DFT results

compound	system	method	remark	result
In-Zn-O in the amorphous phase (In:Zn at. ratio 1:3)	O atom (neighbours Zn at 1.93 Å (which has 4 O), Zn at 2.08 Å (4 O), In at 2.13 Å (4 O), In at 2.48 Å (6 O); 1.81 Å from the defect) at an O vacancy (charge +2; the missing O was bonded to 4 In; nearest metals In at 2.2 Å, In at 2.5 Å, In at 2.6 Å, In at 2.6 Å and Zn at 2.9 Å), 1 eV broadening, energy scale calibrated to ZnO's measured peak	r2SCAN with a full core hole	such values missed their lab check; a learned potential made the glass	onset energy of the oxygen K-edge NEXAFS spectrum at the 0.25 Mb level 531.69 eV; center of mass of the O K-edge XAS spectrum between 528 and 548 eV 538.00 eV; O K-edge XAS peak position (1st of 2 peaks) 533.4 eV; O K-edge absorption peak energy (2nd of 2 peaks) 542.4 eV
low-density amorphous InGaZnO4 (5.24 g/cm³)	O atom (neighbours Ga at 1.83 Å (which has 4 O), Ga at 1.86 Å (5 O), Zn at 1.95 Å (3 O)), defect-free, quenched sample 3, 1 eV broadening, energy scale calibrated to ZnO's measured peak	LAK with a full core hole on r2SCAN geometries	such values missed their lab check; a learned potential made the glass	onset energy of the oxygen K-edge NEXAFS spectrum at the 0.25 Mb level 532.35 eV; center of mass of the O K-edge XAS spectrum between 528 and 548 eV 538.86 eV; X-ray energy at which the O K-edge absorption has its only peak 536.6 eV
amorphous In-Ga oxide (In:Ga = 1:1)	O atom (neighbours Ga at 1.91 Å (which has 5 O), In at 2.09 Å (4 O), In at 2.13 Å (5 O); 3.06 Å from the defect) at an O vacancy (charge 0; the missing O was bonded to 2 In and 1 Ga; nearest metals In at 1.8 Å, In at 2.3 Å, Ga at 3.0 Å, Ga at 3.1 Å and Ga at 3.3 Å), 1 eV broadening, energy scale calibrated to ZnO's measured peak	r2SCAN with half a core hole	such values missed their lab check; a learned potential made the glass	onset energy of the oxygen K-edge NEXAFS spectrum at the 0.25 Mb level 530.91 eV; center of mass of the O K-edge XAS spectrum between 528 and 548 eV 538.71 eV; O K-edge XAS peak position (1st of 3 peaks) 534.9 eV; O K-edge absorption peak energy (2nd of 3 peaks) 537.3 eV; energy of the 3rd of 3 absorption maxima at the oxygen K edge 539.9 eV
amorphous In-Ga-Zn oxide (In:Ga:Zn = 1:1:4)	O atom (neighbours Ga at 1.91 Å (which has 4 O), Ga at 1.91 Å (4 O), Zn at 2.08 Å (4 O), In at 2.31 Å (5 O)), defect-free, quenched sample 2, 1 eV broadening, energy scale calibrated to ZnO's measured peak	LAK with a full core hole on r2SCAN geometries	such values missed their lab check; a learned potential made the glass	onset energy of the oxygen K-edge NEXAFS spectrum at the 0.25 Mb level 532.85 eV; center of mass of the O K-edge XAS spectrum between 528 and 548 eV 538.40 eV; X-ray energy at which the O K-edge absorption has its only peak 535.7 eV
non-crystalline In–Ga–Zn oxide with [In]:[Ga]:[Zn] = 4:1:1	O atom (neighbours In at 2.06 Å (which has 4 O), Ga at 2.14 Å (5 O), In at 2.19 Å (5 O), Zn at 2.28 Å (5 O); 2.59 Å from the defect) at an O vacancy (charge +2; the missing O was bonded to 3 In and 1 Ga; nearest metals In at 2.2 Å, In at 2.4 Å, Ga at 2.6 Å, In at 2.8 Å and In at 3.8 Å), 1 eV broadening, energy scale calibrated to ZnO's measured peak	r2SCAN with half a core hole	such values missed their lab check; a learned potential made the glass	onset energy of the oxygen K-edge NEXAFS spectrum at the 0.25 Mb level 530.20 eV; center of mass of the O K-edge XAS spectrum between 528 and 548 eV 538.11 eV; O K-edge XAS peak position (1st of 4 peaks) 534.3 eV; O K-edge absorption peak energy (2nd of 4 peaks) 535.8 eV; energy of the 3rd of 4 absorption maxima at the oxygen K edge 539.7 eV; O K-edge XAS peak position (4th of 4 peaks) 545.8 eV
amorphous form of Ga2O3	O atom (neighbours Ga at 1.81 Å (which has 3 O), Ga at 1.89 Å (4 O), Ga at 1.97 Å (6 O); 2.83 Å from the defect) at an O vacancy (charge 0; the missing O was bonded to 3 Ga; nearest metals Ga at 1.3 Å, Ga at 1.8 Å, Ga at 1.9 Å, Ga at 3.2 Å and Ga at 3.4 Å), 1 eV broadening, energy scale calibrated to ZnO's measured peak	r2SCAN with a full core hole	such values missed their lab check; a learned potential made the glass; includes a lasting rearrangement of the glass	onset energy of the oxygen K-edge NEXAFS spectrum at the 0.25 Mb level 532.93 eV; center of mass of the O K-edge XAS spectrum between 528 and 548 eV 539.14 eV; O K-edge XAS peak position (1st of 3 peaks) 534.7 eV; O K-edge absorption peak energy (2nd of 3 peaks) 537.0 eV; energy of the 3rd of 3 absorption maxima at the oxygen K edge 542.8 eV
non-crystalline In–Ga–Zn oxide with [In]:[Ga]:[Zn] = 2:2:1	O atom (of a hydroxyl; neighbours Ga at 1.96 Å (which has 5 O), In at 2.37 Å (5 O), In at 2.40 Å (6 O); H at 0.976 Å; 0.98 Å from the defect) at interstitial H (charge +1; as a hydroxyl; nearest metals Ga at 2.4 Å, In at 2.6 Å, In at 2.7 Å, In at 3.0 Å and Ga at 3.3 Å), 1 eV broadening, energy scale calibrated to ZnO's measured peak	r2SCAN with half a core hole	such values missed their lab check; a learned potential made the glass; includes a lasting rearrangement of the glass	onset energy of the oxygen K-edge NEXAFS spectrum at the 0.25 Mb level 533.50 eV; center of mass of the O K-edge XAS spectrum between 528 and 548 eV 539.91 eV; O K-edge XAS peak position (1st of 5 peaks) 536.0 eV; O K-edge absorption peak energy (2nd of 5 peaks) 537.3 eV; energy of the 3rd of 5 absorption maxima at the oxygen K edge 540.0 eV; O K-edge XAS peak position (4th of 5 peaks) 542.1 eV
non-crystalline In–Ga–Zn oxide with [In]:[Ga]:[Zn] = 1:3:6	O atom (of a hydroxyl; neighbours Zn at 1.94 Å (which has 3 O), Zn at 2.01 Å (4 O), Zn at 2.15 Å (4 O); H at 0.994 Å; 0.99 Å from the defect) at interstitial H (charge +1; as a hydroxyl; nearest metals Zn at 2.4 Å, Zn at 2.5 Å, Zn at 2.5 Å, Zn at 2.6 Å and Ga at 2.8 Å), 1 eV broadening, energy scale calibrated to ZnO's measured peak	r2SCAN with a full core hole	such values missed their lab check; a learned potential made the glass	onset energy of the oxygen K-edge NEXAFS spectrum at the 0.25 Mb level 533.84 eV; center of mass of the O K-edge XAS spectrum between 528 and 548 eV 539.53 eV; O K-edge XAS peak position (1st of 2 peaks) 535.5 eV; O K-edge absorption peak energy (2nd of 2 peaks) 539.1 eV
non-crystalline In–Ga–Zn oxide with [In]:[Ga]:[Zn] = 5:1:6	O atom (neighbours In at 2.10 Å (which has 4 O), Zn at 2.14 Å (5 O), In at 2.16 Å (5 O), Zn at 2.24 Å (5 O)), defect-free, quenched sample 2, 1 eV broadening, energy scale calibrated to ZnO's measured peak	r2SCAN with half a core hole	such values missed their lab check; a learned potential made the glass	onset energy of the oxygen K-edge NEXAFS spectrum at the 0.25 Mb level 530.95 eV; center of mass of the O K-edge XAS spectrum between 528 and 548 eV 537.99 eV; O K-edge XAS peak position (1st of 3 peaks) 533.5 eV; O K-edge absorption peak energy (2nd of 3 peaks) 534.6 eV; energy of the 3rd of 3 absorption maxima at the oxygen K edge 537.3 eV
non-crystalline In–Ga–Zn oxide with [In]:[Ga]:[Zn] = 2:1:1	O atom (neighbours Ga at 1.82 Å (which has 4 O), In at 2.23 Å (6 O), In at 2.24 Å (5 O), Zn at 2.44 Å (5 O)), defect-free, quenched sample 2, 1 eV broadening, energy scale calibrated to ZnO's measured peak	LAK with a full core hole on r2SCAN geometries	such values missed their lab check; a learned potential made the glass	onset energy of the oxygen K-edge NEXAFS spectrum at the 0.25 Mb level 531.58 eV; center of mass of the O K-edge XAS spectrum between 528 and 548 eV 538.08 eV; O K-edge XAS peak position (1st of 2 peaks) 533.6 eV; O K-edge absorption peak energy (2nd of 2 peaks) 539.6 eV
non-crystalline In–Ga–Zn oxide with [In]:[Ga]:[Zn] = 10:1:1	O atom (neighbours In at 2.01 Å (which has 6 O), In at 2.05 Å (6 O), In at 2.22 Å (5 O)), defect-free, quenched sample 4, 1 eV broadening, energy scale calibrated to ZnO's measured peak	r2SCAN with a full core hole	such values missed their lab check; a learned potential made the glass	onset energy of the oxygen K-edge NEXAFS spectrum at the 0.25 Mb level 531.19 eV; center of mass of the O K-edge XAS spectrum between 528 and 548 eV 538.29 eV; O K-edge XAS peak position (1st of 4 peaks) 533.0 eV; O K-edge absorption peak energy (2nd of 4 peaks) 536.1 eV; energy of the 3rd of 4 absorption maxima at the oxygen K edge 538.8 eV; O K-edge XAS peak position (4th of 4 peaks) 546.5 eV
amorphous form of In2O3	O atom (neighbours In at 2.16 Å (which has 5 O), In at 2.16 Å (5 O), In at 2.23 Å (5 O), In at 2.28 Å (5 O); 2.29 Å from the defect) at an O vacancy (charge +2; the missing O was bonded to 4 In; nearest metals In at 2.2 Å, In at 2.4 Å, In at 2.4 Å, In at 2.7 Å and In at 4.0 Å), 1 eV broadening, energy scale calibrated to ZnO's measured peak	r2SCAN with a full core hole	such values missed their lab check; a learned potential made the glass	onset energy of the oxygen K-edge NEXAFS spectrum at the 0.25 Mb level 531.65 eV; center of mass of the O K-edge XAS spectrum between 528 and 548 eV 538.25 eV; O K-edge XAS peak position (1st of 2 peaks) 533.6 eV; O K-edge absorption peak energy (2nd of 2 peaks) 539.3 eV
non-crystalline In–Ga–Zn oxide with [In]:[Ga]:[Zn] = 1:1:2	O atom (neighbours Zn at 1.85 Å (which has 3 O), Zn at 2.01 Å (4 O), Zn at 2.02 Å (4 O), In at 2.24 Å (6 O)), defect-free, quenched sample 1, 1 eV broadening, energy scale calibrated to ZnO's measured peak	r2SCAN with a full core hole	such values missed their lab check; a learned potential made the glass	onset energy of the oxygen K-edge NEXAFS spectrum at the 0.25 Mb level 531.85 eV; center of mass of the O K-edge XAS spectrum between 528 and 548 eV 538.63 eV; O K-edge XAS peak position (1st of 3 peaks) 533.1 eV; O K-edge absorption peak energy (2nd of 3 peaks) 537.6 eV; energy of the 3rd of 3 absorption maxima at the oxygen K edge 539.2 eV
non-crystalline In–Ga–Zn oxide with [In]:[Ga]:[Zn] = 1:2:1	O atom (neighbours Ga at 1.87 Å (which has 5 O), Zn at 1.92 Å (4 O), In at 2.04 Å (5 O); 2.71 Å from the defect) at an O vacancy (charge 0; the missing O was bonded to 1 In and 2 Ga; nearest metals In at 1.6 Å, Ga at 1.7 Å, Ga at 2.1 Å, Ga at 3.5 Å and Ga at 3.7 Å), 1 eV broadening, energy scale calibrated to ZnO's measured peak	r2SCAN with half a core hole	such values missed their lab check; a learned potential made the glass	onset energy of the oxygen K-edge NEXAFS spectrum at the 0.25 Mb level 531.55 eV; center of mass of the O K-edge XAS spectrum between 528 and 548 eV 539.14 eV; O K-edge XAS peak position (1st of 3 peaks) 533.7 eV; O K-edge absorption peak energy (2nd of 3 peaks) 539.8 eV; energy of the 3rd of 3 absorption maxima at the oxygen K edge 546.0 eV